First-principles data

Sr2FeO4, (001) film, about 12 Å thick (on the ordered crystal's own axes), with Cd for the outermost Sr / DFT (PBE) / electronic DOS in a window of about ±0.2 eV centered on the Fermi energy: 0.263 states/eV per atom / spin polarization near the Fermi level: -49.00 % / largest local magnetic moment (spin contribution): 2.726 Bohr magnetons
Ni2Ge (Pnma), (010) surface, 7.7 Å film / DFT (r2SCAN) / electronic DOS in a window of about ±0.2 eV centered on the Fermi energy: 0.631 states/eV per atom
Cu₃Al (100) surface (Pmmn), d_slab = 6.4 Å / DFT (PBE) / electronic DOS in a window of about ±0.2 eV centered on the Fermi energy: 0.418 states/eV per atom
PdAl, (110) surface slab, thickness of about 9 Å, with substitution of the outermost Al by Mg / DFT (PBE) / electronic DOS in a window of about ±0.2 eV centered on the Fermi energy: 0.334 states/eV per atom
D019 Fe₃Ga (0001) surface, d_slab = 8.2 Å / DFT (PBEsol) / electronic DOS in a window of about ±0.2 eV centered on the Fermi energy: 0.825 states/eV per atom / spin polarization near the Fermi level: -42.95 % / largest local magnetic moment (spin contribution): 2.448 Bohr magnetons
C54 TiGe2 (Fddd), (100) surface, 6.2 Å film / PBE+rVV10L / electronic DOS in a window of about ±0.2 eV centered on the Fermi energy: 0.863 states/eV per atom
Ag₃In, (101̄0) surface slab, around 8 Å in thickness / DFT (PBEsol) (remark: doubtful) / electronic DOS in a window of about ±0.2 eV centered on the Fermi energy: 0.332 states/eV per atom
Cr₂SeTe (P4mm), two-dimensional (2D) nanosheet, 2L / rev-vdW-DF2 (remark: doubtful) / electronic DOS in a window of about ±0.2 eV centered on the Fermi energy: 0.766 states/eV per atom / spin polarization near the Fermi level: 47.04 %
NbSi₂, (0001) surface slab, thickness of about 9 Å, with substitution of the outermost Nb by Ta / WC / electronic DOS in a window of about ±0.2 eV centered on the Fermi energy: 0.767 states/eV per atom
HfNbC₂ (110) surface (P4/mmm), d_slab = 9.1 Å / DFT (PBE) / electronic DOS in a window of about ±0.2 eV centered on the Fermi energy: 0.236 states/eV per atom
simple cubic Ge (001) surface, d_slab = 13.5 Å / DFT (r2SCAN) / electronic DOS in a window of about ±0.2 eV centered on the Fermi energy: 0.564 states/eV per atom
1T-TiTe₂ (P3̄m1), two-dimensional (2D) nanosheet, 3L / DFT (LDA) / electronic DOS in a window of about ±0.2 eV centered on the Fermi energy: 0.472 states/eV per atom
HfCo, (110) surface slab, around 9 Å in thickness / optB88-vdW / electronic DOS in a window of about ±0.2 eV centered on the Fermi energy: 0.701 states/eV per atom
TiSiGe (Fdd2) / DFT (PBEsol) / electronic DOS in a window of about ±0.2 eV centered on the Fermi energy: 0.360 states/eV per atom
Y₂C electride (112̄0) surface (R3̄m), d_slab = 5.3 Å / DFT (LDA) / electronic DOS in a window of about ±0.2 eV centered on the Fermi energy: 1.226 states/eV per atom
6R-TaS2 (R3m) / DFT (PBEsol) / electronic DOS in a window of about ±0.2 eV centered on the Fermi energy: 0.544 states/eV per atom
AuCd-type MoPt / DFT (PBE) / electronic DOS in a window of about ±0.2 eV centered on the Fermi energy: 0.708 states/eV per atom / average v_F: 3.797 10⁵ m/s
ZnGeCSe (R3m) / vdW-DF2 (remark: doubtful) / electronic DOS in a window of about ±0.2 eV centered on the Fermi energy: 0.033 states/eV per atom
Mo (111) surface (Im3̄m), d_slab = 6.3 Å / DFT (PBEsol) / electronic DOS in a window of about ±0.2 eV centered on the Fermi energy: 1.057 states/eV per atom
TiMoC (P3m1), (11-20) surface, 7.5 Å film / DFT (PBE) / electronic DOS in a window of about ±0.2 eV centered on the Fermi energy: 0.755 states/eV per atom
Zn, (0001) film, about 7 Å thick, with Ag for the outermost Zn / WC (remark: doubtful) / electronic DOS in a window of about ±0.2 eV centered on the Fermi energy: 0.253 states/eV per atom
YFeNiSi₂ (100) surface (I4̄m2), d_slab = 7.7 Å / DFT (PBEsol) (remark: doubtful) / electronic DOS in a window of about ±0.2 eV centered on the Fermi energy: 0.774 states/eV per atom
Hf3ZrN4 (C2/m), (010) surface, 6.4 Å film / DFT (PBEsol) / electronic DOS in a window of about ±0.2 eV centered on the Fermi energy: 0.431 states/eV per atom
alpha-Al / DFT (LDA) / electronic DOS in a window of about ±0.2 eV centered on the Fermi energy: 0.415 states/eV per atom / average v_F: 14.43 10⁵ m/s
Ru, (0001) surface slab, thickness of about 11 Å, with substitution of the outermost Ru by Pt / optB88-vdW / electronic DOS in a window of about ±0.2 eV centered on the Fermi energy: 0.861 states/eV per atom
CrTiZrN₃ (010) surface (Imm2), d_slab = 8.8 Å / DFT (PBEsol) / electronic DOS in a window of about ±0.2 eV centered on the Fermi energy: 0.325 states/eV per atom / spin polarization near the Fermi level: -46.39 % / largest local magnetic moment (spin contribution): 2.901 Bohr magnetons
MnFe (P4/mmm) / DFT (PBE) (remark: doubtful) / electronic DOS in a window of about ±0.2 eV centered on the Fermi energy: 1.518 states/eV per atom / average v_F: 3.244 10⁵ m/s
TaN (P63/mmc), (10-10) surface, 7.5 Å film / DFT (PBE) / electronic DOS in a window of about ±0.2 eV centered on the Fermi energy: 0.447 states/eV per atom
AgO (P4₂/mmc) / DFT (PBE) / electronic DOS in a window of about ±0.2 eV centered on the Fermi energy: 0.440 states/eV per atom / average v_F: 3.612 10⁵ m/s
AgCu2Sn2 (C2/m), (100) surface, 3.9 Å film / DFT (PBEsol) (remark: doubtful) / electronic DOS in a window of about ±0.2 eV centered on the Fermi energy: 0.433 states/eV per atom
δ-AuSn (101̄0) surface (P6₃/mmc), d_slab = 3.8 Å / PBE+D3(BJ) / electronic DOS in a window of about ±0.2 eV centered on the Fermi energy: 0.655 states/eV per atom
HfZrC₂ (110) surface (P4/mmm), d_slab = 4.6 Å / rev-vdW-DF2 (remark: doubtful) / electronic DOS in a window of about ±0.2 eV centered on the Fermi energy: 0.073 states/eV per atom